First-principles data

We ran r2SCAN+rVV10 shifted to the HSE06 gap on radium magnesium bismuth hydride (RaMgBiH) (space group P3m1, trigonal) and found that its index of refraction at 589 nm for light polarized perpendicular to the c-axis is 3.86 and its RI at 589 nm (along c) is 3.24.